First-principles data

PET-OMat-S (machine-learned potential) predicts that TiPd2CoSi4 in Pm has a heat of formation of -0.44 eV/atom.
SCAN+rVV10 gives O3Sr2Y in P-3m1, #164 (P3m1 configuration, 17% heteroatomic pairs) (remark: doubtful: it includes the strain energy of another functional's geometry) a heat of formation of -3.09 eV/atom.
rSCAN gives Ga12Hf in Fm-3m, #225 (remark: doubtful: it includes the strain energy of another functional's geometry) a heat of formation of 0.33 eV/atom.
BEEF-vdW predicts that C2InV5 in Immm, #71 (remark: doubtful: it includes the strain energy of another functional's geometry) has a heat of formation of -0.25 eV/atom.
HSE06+D3(BJ) gives C16H22Br6F2N2Sn in P-1, #2 (remark: doubtful: the cell isn't fully relaxed) a heat of formation of -0.36 eV/atom.
N12 predicts that tetragonal dizinc titanate (remark: doubtful: it includes the strain energy of another functional's geometry) has a heat of formation of -2.11 eV/atom. In experiments on it, the formation enthalpy is -1649.8 kJ/mol (tetragonal, 298 K).
optPBE-vdW gives Ni3O8SbZn2 in R-3m, #166 (remark: not the ground state) a heat of formation of -1.31 eV/atom.
optB86b-vdW gives RuW in Imma, #74 (remark: doubtful: it includes the strain energy of another functional's geometry) a heat of formation of 0.25 eV/atom.
r2SCAN+D3(BJ) predicts that Ag2I6Ir in R-3, #148 has a heat of formation of -0.43 eV/atom.
DFT (LDA) gives Rb2SbScTe4 in P2/m, #10 a heat of formation of -0.90 eV/atom.
AM05 predicts that Ag12AuGa3 in Fmm2, #42 (remark: doubtful: it includes the strain energy of another functional's geometry) has a heat of formation of -0.05 eV/atom.
DFT-r2SCAN gives CdEu2In6 in P-3m1, #164 a heat of formation of -0.43 eV/atom.
DFT-r2SCAN gives Zr2Ti2Fe2As3 in Imm2 a heat of formation of -0.80 eV/atom.
RPA@r2SCAN predicts that HNbS2 in R3m, #160 has a heat of formation of -0.99 eV/atom.
DFT-r2SCAN gives Al3BIn2N6 in R3, #146 a heat of formation of -0.97 eV/atom.
DFT-HSE06 predicts that Au6SnSr2 in Fm-3m, #225 (remark: doubtful: it includes the strain energy of another functional's geometry) has a heat of formation of -0.49 eV/atom.
rVV10 gives C10H8As3O6Nb in C2, #5 a heat of formation of -0.27 eV/atom.
RPA@r2SCAN predicts that AlTa2 in I4/mmm, #139 has a heat of formation of -0.13 eV/atom. As measured, AlTa2 (P42/mnm) has a formation enthalpy of -34.2 kJ/mol (298 K, Knudsen effusion mass spectrometry).
PET-OMat-S (machine-learned potential) gives Al5S6 in C2/m, #12 a heat of formation of -0.77 eV/atom.
DFT-HSE06 gives MnPdPt3 in Imm2, #44 (remark: not the ground state; doubtful) a heat of formation of -0.40 eV/atom.
DFT-PBEsol predicts that Cd2MgS5Sn2 in R-3m, #166 has a heat of formation of -0.69 eV/atom.
DFT-r2SCAN predicts that Rb2TiF5 in P4/mmm has a heat of formation of -3.39 eV/atom.
DFT-PBEsol predicts that Sc3ZnN in Cmcm has a heat of formation of -0.97 eV/atom.
DFT-r2SCAN predicts that ordered Ga1.5Al1.5N2As in P3m1, #156 has a heat of formation of -0.63 eV/atom.
DFT-r2SCAN gives ordered ZnGeP0.5As1.5 in C2, #5 a heat of formation of -0.24 eV/atom.
vdW-DF-cx gives MoSiTa in Pnma, #62 (remark: doubtful: it includes the strain energy of another functional's geometry) a heat of formation of -0.46 eV/atom.
RPA@PBEsol gives MnIrCoGe in F-43m (remark: doubtful: it includes the strain energy of another functional's geometry) a heat of formation of -0.29 eV/atom.
DFT-r2SCAN predicts that C2LiS2 in C2/m, #12 has a heat of formation of -0.18 eV/atom.
DFT-r2SCAN gives F6OsPb in R-3m, #166 a heat of formation of -2.14 eV/atom.
DFT-r2SCAN gives Mn3Ni5 in Cmmm (remark: doubtful: it includes the strain energy of another functional's geometry) a heat of formation of -0.20 eV/atom.
DFT-PBEsol gives Ce5P4S in Immm, #71 a heat of formation of -1.60 eV/atom.
MS0 predicts that CInY2 in P6_3/mmc, #194 has a heat of formation of -0.49 eV/atom.